Formula  Space group  Functional  Remark  Magnetic moment per atom [Bohr magnetons per atom]
O2SSbSc  Pnma  HSE06+D3  -  0.00
Ca3Al2Te2O12  I41/acd  r²SCAN  -  0.00
V2WCr  Fm-3m  r²SCAN  -  0.00
AsOsP  Pmn2_1  r²SCAN  -  0.00
Hf2O9RbY3  P2_1/m  GGA-PBEsol  -  0.00
As2F4O4Sr3  P2_1/c  HSE  -  0.00
KMgP  P4/nmm  r²SCAN  -  0.00
AgBa3CaCu5  P2_1/m  r²SCAN  -  0.00
low-temperature tetragonal (LTT) Nd2NiO4  -  r²SCAN+U  4f moments left out  0.00
ordered MgTe0.75Se0.25  R32  r²SCAN+rVV10  -  0.00
AsCsGe5La12O13Zn6  Pm  r²SCAN  -  0.00
LiN3Zr2  Immm  r²SCAN  -  0.00
Hg3Mg8TcTe12  P1  r²SCANh  -  0.00
CrPt5Si  P4/mmm  r²SCAN  -  0.42
Mo2N9Ti6  Immm  r²SCAN  the magnetic order is undecided  0.07
Co2CuTi  Fm-3m  r²SCAN  -  0.00
CaGeO3  C2/c  r²SCAN  -  0.00
Eu2O3Pr  P-3m1  r²SCAN  4f moments left out; the magnetic order is undecided  2.29
BiMnO5  C2/c  r²SCAN+rVV10  -  0.00
ordered Ca2Ge0.5Si0.5  Pmc2_1  r²SCAN  -  0.00
Ag8Hg3RhSn4Te8Se8  C2  r²SCAN+rVV10  -  0.00
AsHf4N4Te  P-1  HSEsol  -  0.00
Ru3SbTi2  P-3m1  r²SCAN  -  0.13
CdNi4Ti  F-43m  r²SCAN  -  0.00